amorphous In-Ga oxide (In:Ga = 1:1), In atom (bonded to 6 O; 2.92 Å from the defect) at interstitial H (charge +1; as a hydroxyl; nearest metals Ga at 2.4 Å, Ga at 2.7 Å, In at 2.8 Å, In at 2.8 Å and In at 2.8 Å)
functional: LAK on r²SCAN geometries
remark: such values missed their lab check, which had only other elements; a learned potential made the glass
quadrupole coupling C_Q of ¹¹⁵In: 253 MHz

clean GaAs(001) with the c(4×4)β reconstruction, reaction H2Se(g) → SeH* + H* (dissociative adsorption) at the two atoms of one dimer (bare As and bare As), dimer at the centre of its block, simulation cell of 1.28 nm²
functional: transition-state theory on r²SCAN+rVV10
remark: this method missed its lab check on barriers
log10 of the rate of crossing the barrier in s⁻¹ (from the gas at 1 Torr, per free site, 400 °C): -3.8
log10 of the rate of crossing the barrier in s⁻¹ (from the gas at 1 Torr, per free site, 550 °C): -2.5
log10 of the rate of crossing the barrier in s⁻¹ (from the gas at 1 Torr, per free site, 700 °C): -1.7
log10 of the rate constant of crossing the barrier in s⁻¹ (from the adsorbed state, 400 °C): 4.0

RuAl (CsCl structure) Σ3 (112)[1-10] STGB containing Sn substituted for Ru, solute coverage 1.15 atoms/nm²
functional: RPBE
remark: not checked against measurements
segregation energy from the same sort of site in bulk RuAl (negative if bound) (most stable site): -0.52 eV

gas-phase protolysis Sc(Me-amd)Cp2 + CH3OH → Sc(CH3O)Cp2 + HMe-amd, HMe-amd: N,N'-dimethylacetamidine, Me-amd: N,N'-dimethylacetamidinate
functional: ωB97M-V//ωB97X-D3(BJ)
Eckart tunneling factor at the highest transition state (100 °C): 1
Eckart tunneling factor at the highest transition state (200 °C): 1
Eckart tunneling factor at the highest transition state (300 °C): 1
Eckart tunneling factor at the highest transition state (400 °C): 1

inward migration of fluorine at the aluminum-terminated θ-CuAl2(001) surface, weakest-bound atom of a 9.6 atoms/nm² F adlayer (7 per supercell), from its preferred adsorption site to its preferred subsurface site in the top 2.15 Å, others still adsorbed
functional: RPBE on rescaled rev-vdW-DF2 geometries
remark: not checked against measurements; the layer reconstructs the surface, and other reconstructions may be lower; a whole plane shifted sideways, so it may depend on the slab's size; the saddle leads to a state with a displaced host atom
overall barrier (without zero-point energy): 1.52 eV

oxygen vacancy (V_O) in amorphous indium scandium oxide with In:Sc = 5:1, averaged over 3 sites with 3 In and 1 Sc around the O site
functional: HSE06
remark: a learned potential made the glass; not checked against measurements; the RPA puts such levels lower in energy; leaves out sites that trap nothing; at some sites another trap is over 1 eV lower
transition level below conduction band (+2/0, with both charges kept at one site): -0.24 eV

gas-phase reaction e + ZrCl3(NSi2H6) → ZrCl3 + NSi2H6⁺ + 2e with rearrangement of the cation
functional: CCSD(T)//ωB97X-D3(BJ)
remark: not checked against measurements
thermochemical threshold energy at 0 K: 10.51 eV

tetragonal GeO2, Cr replacing Ge (Cr_Ge), spin magnetic moments of 2 and 3 μB in charge states 0 and -1, respectively
functional: DD-r²SCAN
remark: such values missed their lab check
vertical emission energy if radiative (electron capture at charge 0): 2.34 eV
vertical photoionization energy (electron release from charge -1): 4.17 eV
vertical emission energy if radiative (hole capture at charge -1): 0.83 eV
vertical photoionization energy (hole release from charge 0): 2.66 eV

protolytic ligand exchange Ti(N(CH3)2)4 + HI → Ti(N(CH3)2)3I + HN(CH3)2 in the gas phase
functional: ωB97M-V//ωB97X-D3(BJ)
remark: this method missed its lab check on transition metals' reaction enthalpies
reaction enthalpy at 298 K: -101.8 kJ/mol
Gibbs energy of reaction at 100 °C and 1 bar: -107.4 kJ/mol
Gibbs energy of reaction at 200 °C and 1 bar: -109.4 kJ/mol
Gibbs energy of reaction at 300 °C and 1 bar: -111.3 kJ/mol
Gibbs energy of reaction at 400 °C and 1 bar: -113.1 kJ/mol

the reaction SiH2OC(CH3)(CHC(CH3)(O))* → acac* + SiH2* on Ru(10-11), acac: acetylacetonate
functional: RPBE//rev-vdW-DF2
remark: the barrier may be too low, as DFT didn't follow the whole path
activation barrier from the adsorbed reactant: 0.08 eV

hexagonal La2O3 (P-3m1), Ti replacing La (Ti_La), charge +2, spin 1/2, about Cs symmetry, nucleus: La with 7 O at 2.33 to 2.76 Å, 2.76 Å from the atom with the most spin, mean of 2 alike
functional: HSE06
remark: the isotropic part lacks core polarization
principal ¹³⁹La hyperfine value (smallest in size): -10.3 MHz
principal ¹³⁹La hyperfine value (middle in size): -12.2 MHz
principal ¹³⁹La hyperfine value (largest in size): -14.7 MHz

diamond cubic Si (Fd-3m), Si–Au defect pair (Si_i–Au_Si), spin magnetic moments of 0 and 1 μB in charge states +1 and 0, respectively
functional: r²SCAN
remark: it has rearranged away from the named sites; one charge is never the lowest (negative U); one vibration describes it poorly; from an extrapolated curve; such barriers missed their lab check, and real ones can be far lower
classical capture barrier from the configuration-coordinate curves (electron capture at charge +1): 0.00 eV
Marcus capture barrier (electron capture at charge +1): 0.00 eV

bare Ge(111)-(2×2) surface with adatoms, reaction SnH4(g) → SnH3* + H* (dissociative adsorption; SnH3 goes to the Ge rest atom and H to the Ge adatom) at an adatom and the nearest rest atom (bare Ge and bare Ge), 1.66 nm² surface cell
functional: r²SCAN+rVV10
zero-point correction to the activation barrier (from the adsorbed state): -0.02 eV
zero-point correction to the transition-state energy (relative to the separated reactants): -0.01 eV
zero-point correction to the adsorption energy before reaction: 0.02 eV
zero-point correction to the reaction energy (from the separated reactants to the product): 0.04 eV

β-Si3N4(0001) (6.0 OH/nm², 6.0 NH/nm²), Cl atom (bonded to B; one of 2 alike) of intact adsorbed BCl3, coverage = 0.67/nm2
functional: HSE06 ΔSCF on r²SCAN+rVV10 geometries
remark: its lab check passed, but had no case like this; the surface is metastable, as it has a lower form; a bond of the surface opens
core-level Cl 2p3/2 binding energy (from the vacuum level of the adsorbate-free surface, calibrated to one measured line): 204.12 eV

amorphous indium-zinc oxide (2:1 In:Zn), O atom (bonded to 2 In and 2 Zn; 2.94 Å from the defect) at an O vacancy holding two H (charge 0; as two H on metals; the missing O was bonded to 3 In and 1 Zn; nearest metals In at 2.0 Å, In at 2.1 Å, In at 2.4 Å, Zn at 2.7 Å and In at 3.3 Å)
functional: r²SCAN
remark: such values missed their lab check; a learned potential made the glass
quadrupole coupling C_Q of ¹⁷O: -2.98 MHz
field-gradient asymmetry η: 0.49

single Bi atom adsorbed at an A-type, square-microfaceted step of Ag(111)
functional: transition-state theory on RPBE with r²SCAN+rVV10's prefactor
remark: the same calculation in r2SCAN+rVV10 missed its lab check on barriers; only a scale, as the barrier is under 3 kT
rate per path of hopping on the terrace (25 °C): 1.6e+11 s⁻¹
rate per path of hopping on the terrace (100 °C): 2.5e+11 s⁻¹
rate per path of hopping on the terrace (250 °C): 4e+11 s⁻¹
rate per path of hopping on the terrace (400 °C): 5.2e+11 s⁻¹